Calculated properties

HSEsol predicts that Cd7Hg16Mg8PbS32 (space group I-42m, #121) has a theoretical band gap including spin-orbit coupling of 1.18 eV, a ρ of 5.76 g/cc and an E_hull (compound itself excluded from the hull) of 31 meV per atom. HSE predicts that Mo6InGd3O24 (space group P1, #1) has a theoretical band gap including spin-orbit coupling of 4.52 eV. r2SCANh predicts that InGa17O18(AsO4)6 (space group P1) has a theoretical band gap including spin-orbit coupling of 4.35 eV, a ρ of 5.26 g/cc and an E_hull (compound itself excluded from the hull) of 23 meV per atom. HSE gives Zn2Hg3Cu10Ge5S20 (space group C2, #5) a theoretical band gap including spin-orbit coupling of 1.30 eV. B3LYP predicts that ZrCu8Si3S12 (space group P1, #1) has a theoretical band gap including spin-orbit coupling of 2.51 eV, a ρ of 3.80 g/cc and an E_hull (compound itself excluded from the hull) of 21 meV per atom. HSE predicts that Ba6WMo3O18 (space group R3) has a theoretical band gap including spin-orbit coupling of 4.44 eV, a ρ of 6.32 g/cc and an E_hull (compound itself excluded from the hull) of 27 meV per atom. HSE gives Bi16Gd15LaO48 (space group R3, #146) a theoretical band gap including spin-orbit coupling of 3.68 eV. HSE predicts that In15ScPb8O40 (space group Cm, #8) has a theoretical band gap including spin-orbit coupling of 1.71 eV.